Calculated properties

- clean (110) facet of NiAl, ordered monolayer of the alkyne C8H6 (R-C≡CH → RCC* + ½ H2, R = phenyl), grafting density 4.33 molecules/nm², 2 per simulation cell: rev-vdW-DF2 (remark: this kind of calculation missed its lab check; such changes were mostly too negative) work function change upon coating -1.60 eV
- pristine Pt(111), ordered monolayer of the sulfonic acid C4H10O3S (R-SO3H → RSO3* + ½ H2, R = butyl), grafting density 5 molecules/nm², 1 per simulation cell: rev-vdW-DF2 (remark: this kind of calculation missed its lab check; such changes were mostly too negative; includes a rearrangement of the surface) work function change upon coating -2.49 eV
- pristine Al(111), ordered monolayer of the sulfonic acid C18H38O3S (R-SO3H → RSO3* + ½ H2, R = octadecyl), grafting density 4.15 molecules/nm², 2 per simulation cell: BEEF-vdW on rev-vdW-DF2 geometries (remark: this kind of calculation missed its lab check; such changes were mostly too negative; a thicker slab binds a little more weakly) work function change upon coating -0.97 eV
- bare WC(0001), ending in W, ordered monolayer of the amine C8H19N (R-NH2 → RNH2*, R = octyl), grafting density 4.55 molecules/nm², 1 per simulation cell: BEEF-vdW on rev-vdW-DF2 geometries (remark: this kind of calculation missed its lab check; such changes were mostly too negative) work function change upon coating -2.75 eV
- clean (100) facet of TiN, ordered monolayer of the phosphonic acid C11H26NO3P (R-PO(OH)2 → RPO3H* + ½ H2, R = 11-aminoundecyl), grafting density 4.48 molecules/nm², 2 per simulation cell: BEEF-vdW on rev-vdW-DF2 geometries (remark: this kind of calculation missed its lab check; such changes were mostly too negative) work function change upon coating 0.42 eV
- pristine Ta(110), ordered monolayer of the thiol C7H8S (R-SH → RS* + ½ H2, R = benzyl), grafting density 3.72 molecules/nm², 2 per simulation cell: BEEF-vdW on rev-vdW-DF2 geometries (remark: this kind of calculation missed its lab check; such changes were mostly too negative; a ring has leant over, and binds through its carbons) work function change upon coating -1.74 eV
- clean (10-10) facet of AlN, ordered monolayer of the carboxylic acid C7H5F9O2 (R-COOH → RCOO* + H*, R = 1H,1H,2H,2H-perfluorohexyl, H* on a surface anion), grafting density 3.24 molecules/nm², 1 per simulation cell: rev-vdW-DF2 (remark: this kind of calculation missed its lab check; such changes were mostly too negative) WF shift vs. uncoated substrate (flat-band vacuum-level step) -0.05 eV
- clean (110) facet of RuAl, ordered monolayer of the amine C8H19N (R-NH2 → RNH2*, R = octyl), grafting density 3.19 molecules/nm², 2 per simulation cell: BEEF-vdW on rev-vdW-DF2 geometries (remark: this kind of calculation missed its lab check; r2SCAN+rVV10's magnetism here may be an artefact; such changes were mostly too negative) work function change upon coating -2.26 eV